First-principles data

Calculations on Y6Rh5Pt (space group No. 65) with r²SCAN yield an Y 4d PDOS at EF (states/eV/Y atom) of 0.34, a Rh 4d PDOS at EF (states/eV/Rh atom) of 0.46 and a Pt 5d PDOS at EF (states/eV/Pt atom) of 0.23.
With r²SCAN, we obtain for MnFe2Se4 (space group No. 12) an ωp of 0.48 eV, a √⟨v_F²⟩ of 1.60 ×10⁵ m/s, a resistivity–mean free path product (ρλ) of 390 ×10⁻¹⁶ Ω m², a lowest plasma frequency ωp of 0.09 eV, a plasma frequency along the direction where it is highest of 0.71 eV and a ρλ along the most favorable axis of 202 ×10⁻¹⁶ Ω m².
Calculations on CaMn6As4 (space group No. 187) with HSE06 yield a theoretical electronic band gap of 0.22 eV.
Calculations on CoNi2Cu (space group No. 47) with r²SCAN yield a Co 3d PDOS at EF (states/eV/Co atom) of 1.01, a Ni 3d PDOS at EF (states/eV/Ni atom) of 0.59 and a Cu 3d PDOS at EF (states/eV/Cu atom) of 0.20.
With r²SCAN, we obtain for CeNi4B (space group No. 191) an average QTAIM charge of Ce of 1.43 e, an average QTAIM charge of Ni of -0.27 e and an average QTAIM charge of B of -0.34 e.
With r2SCAN+U, we obtain for iron vanadate-II an E_above_hull of 4 meV per atom and a theoretical density of 3.96 g/cc. Experiment gives FeVO4 (P-1) a density of 3650 kg/m³.
With r²SCAN, we obtain for Ba2CuGeSi2 (space group No. 69) a Ba 5d PDOS at EF (states/eV/Ba atom) of 0.20, a Cu 3d PDOS at EF (states/eV/Cu atom) of 0.027, a Ge 4s PDOS at EF (states/eV/Ge atom) of 0.009, a Ge 4p PDOS at EF (states/eV/Ge atom) of 0.087 and a Si 3p PDOS at EF (states/eV/Si atom) of 0.16.
Calculations on Ba3NdIrO6 (space group No. 167) with r2SCAN shifted to the HSE06 gap yield a n∞ of 2.15, an optical dielectric constant of 4.64, an index of refraction n for 589 nm light of 2.24, a long-wavelength birefringence of 0.143, a birefringence at 589 nm of 0.179 and an Abbe's number of 16.
With r²SCAN, we obtain for Fr2RbAsF6 (space group No. 225) an effective mass of electrons of 1.70 m_0.
With r²SCAN, we obtain for ZnSc4Se2S (space group No. 10) a main component Vzz of the EFG tensor at Zn of 4.76 ×10²¹ V/m², an asymmetry parameter of the electric field gradient at Zn of 0.29, a size of the Zn NMR quadrupolar coupling CQ of 14.0 MHz, a highest nuclear quadrupole resonance frequency of zinc of 4.15 MHz, a main component Vzz of the EFG tensor at S of 0.74 ×10²¹ V/m² and an asymmetry parameter of the electric field gradient at S of 0.61.
Calculations on Y2CoRhGa4 (space group No. 38) with r²SCAN yield a C44 of 7.9 GPa, a C55 of 43.8 GPa and a C66 of 73.3 GPa.
With r2SCAN+rVV10, we obtain for CsDyGeI6 (space group No. 149) an occupation n_5p per Cs atom of 6.0, an occupied Cs 5p band center relative to the valence band maximum of -7.61 eV, an occupation n_5d per Dy atom of 1.8, an occupation n_4s per Ge atom of 2.0, an occupied Ge 4s band center relative to the valence band maximum of -6.05 eV and an occupation n_4p per Ge atom of 1.8.